DFT results

niobium dioxide fluoride (NbO2F) (space group Imma) by r2SCAN shifted to the HSE06 gap -> refractive index at long wavelengths 2.03, electronic permittivity 4.13, refractive index at 589 nm 2.12, birefringence at long wavelengths 0.323, birefringence at 589 nm 0.376, Abbe number 16
TlPa2Cl8 (space group P-1) by r2SCAN+rVV10 -> nearest neighbours (Pa–Cl) 2.77 Å, nearest neighbours (Tl–Cl) 3.24 Å
KAmSiS4 (space group P21) by r2SCAN+rVV10 -> electron mass (along [101]) 8.5 m_e, electron mass (along b) 11 m_e, electron mass (at 14° from [10−1]) 14 m_e
Ba3BiN2 (space group Cmcm) by r2SCAN+rVV10 shifted to the HSE06 gap -> refractive index at 589 nm (along a) 4.11, refractive index at 589 nm (along b) 3.67, refractive index at 589 nm (along c) 3.49
ScMg5Pd6 (space group P2/m) by r2SCAN -> plasma frequency 5.74 eV, rms Fermi velocity 6.99 ×10⁵ m/s, resistivity times mean free path 11.0 ×10⁻¹⁶ Ω m², lowest plasma frequency 5.01 eV, highest plasma frequency 6.11 eV, resistivity times mean free path along best axis 9.83 ×10⁻¹⁶ Ω m²
ScNi2Ga (space group P63/mmc) by r2SCAN -> colour CIELAB (L*) 75, colour CIELAB (a*) 5, colour CIELAB (b*) 4, colour CIELAB (C*) 7
C10H8Br2N2Zn (space group P-1) by HSE06 -> calculated band gap 3.62 eV
ordered Hf0.75Zr0.25 (space group Pmm2) by r2SCAN -> shear modulus 56.9 GPa, Young's modulus 145 GPa, Poisson ratio 0.27, density 11.5 g/cm³, hydrostatic bulk modulus 107 GPa, universal anisotropy index 0.02
SrMg6Ni6 (space group Immm) by r2SCAN -> plasma frequency 3.79 eV, rms Fermi velocity 3.88 ×10⁵ m/s, resistivity times mean free path 14.1 ×10⁻¹⁶ Ω m², lowest plasma frequency 3.29 eV, highest plasma frequency 4.61 eV, resistivity times mean free path along best axis 10.3 ×10⁻¹⁶ Ω m²
YAu2Ga (space group P6_3/mmc) by r2SCAN -> shear modulus 38.4 GPa, Young's modulus 103 GPa, Poisson ratio 0.34, density 11.4 g/cm³, hydrostatic bulk modulus 109 GPa, universal anisotropy index 0.14
LaZn3Ga4 (space group P4/mmm) by r2SCAN -> electrons per atom (filled shells, Ga 4s) 1.3, band centre from the Fermi level (filled shells, Ga 4s) -6.26 eV, electrons per atom (filled shells, Ga 4p) 2.4, band centre from the Fermi level (filled shells, Ga 4p) -3.35 eV
eldfellite (sodium ferric sulfate) by r2SCAN+U -> distance to the next valence band of its spin 0.11 eV
BaYIO6 (space group P312) by r2SCAN -> distance to the next valence band 0.12 eV
Li8NbO6 (space group P-1) by r2SCAN -> bulk over shear modulus 1.57, longitudinal sound speed 7.88 km/s, transverse sound speed 4.63 km/s, mean sound speed 5.13 km/s, Debye temperature 744 K, minimum lattice thermal conductivity 2.3 W/(m K)
LaSc2Ru (space group P4/mmm) by r2SCAN -> resistivity times mean free path along worst axis 22.4 ×10⁻¹⁶ Ω m²
KCeP4O12 (space group P2_1) by r2SCAN+U -> electrons per atom (filled shells, K 3p) 6.0, band centre from the valence band top (filled shells, K 3p) -13.49 eV, electrons per atom (filled shells, Ce 5d) 1.0, band centre from the valence band top (filled shells, Ce 5d) -6.22 eV, electrons per atom (filled shells, Ce 4f) 1.2, band centre from the valence band top (filled shells, Ce 4f) -0.20 eV